With SevenNet-l3i5 (machine-learned potential), we obtain for Zr4Co2NiZn (R-3m) a GH of 20.86 GPa, a Young's modulus (Voigt–Reuss–Hill average) of 59.56 GPa, an elastic constant C11 of 161.3 GPa, an elastic constant C12 of 123.6 GPa, an elastic constant C13 of 123.2 GPa and an elastic constant C33 of 170.3 GPa.
Calculations on Ba2Bi2Cd (Cmc21) with PET-OMat-S (machine-learned potential) yield a GH of 13.40 GPa, a Young's modulus (Voigt–Reuss–Hill average) of 34.07 GPa, an isotropic Poisson ratio (VRH) of 0.271, an aggregate compressional wave velocity VP of 2.570 km/s, a transverse wave speed cT in a polycrystalline solid of 1.440 km/s and a θD^el of 137.9 K.
With SCAN, we obtain for AlHfNiPd (F-43m) an E_form of -0.8 eV atom⁻¹.
With hybrid DFT (HSE06), we obtain for MnO6SSr (P312) a largest local magnetic moment (spin contribution) of 2.723 Bohr magnetons.
Calculations on Al3Co2Cu4Pt (P3m1) with MACE-MPA-0 (machine-learned potential) yield an E_form of -0.1 eV atom⁻¹.
With hybrid DFT (HSE06), we obtain for GeMn2Se4 (I-42m) (-1.6% uniaxial strain along [001]) a calculated bandgap energy of 2.0 eV.
With MACE-MPA-0 (machine-learned potential), we obtain for Cl4Li2Mn (I-42m) (+1.6% biaxial strain in the (001) plane) a total energy per atom referenced to zero strain of 0.496 meV/atom and a mean in-plane stress σ∥ (positive = tensile) of 0.186 GPa.
With TM, we obtain for CMgN2 (R-3m) a reciprocal of the direction-averaged inverse hole effective mass of 1.160 m_0.